DFT results

| Compound | Symmetry | Method | Result |
|---|---|---|---|
| tetragonal Hf3TiO8 | I-42m | crystal optics for second-harmonic generation (r2SCAN's bands, shifted to HSE06's gap) | shortest phase-matched second-harmonic wavelength 306 nm; optical birefringence at 1064 nm 0.112; spatial walk-off in the optimum phase-matching direction for SHG of 1064 nm light 3.0 deg |
| orthorhombic HfTiO4 | P21212 | crystal optics for second-harmonic generation (r2SCAN's bands, shifted to HSE06's gap) | shortest phase-matched second-harmonic wavelength 411 nm; optical birefringence at 1064 nm 0.104; spatial walk-off in the optimum phase-matching direction for SHG of 1064 nm light 2.8 deg |
| Hf3ZrO8 | P2 | crystal optics for second-harmonic generation (r2SCAN's bands, shifted to HSE06's gap) | shortest phase-matched second-harmonic wavelength 360 nm; optical birefringence at 1064 nm 0.070; spatial walk-off in the optimum phase-matching direction for SHG of 1064 nm light 1.6 deg |
| BaAg2SnS4 | I222 | crystal optics for second-harmonic generation (r2SCAN+rVV10's bands, shifted to HSE06's gap) | shortest phase-matched second-harmonic wavelength 1015 nm; optical birefringence at 1550 nm 0.215 |
| K3Ta(O2)4 | I-42m | crystal optics for second-harmonic generation (r2SCAN's bands, shifted to HSE06's gap) | shortest phase-matched second-harmonic wavelength 500 nm; optical birefringence at 1064 nm 0.016; spatial walk-off in the optimum phase-matching direction for SHG of 1064 nm light 0.4 deg |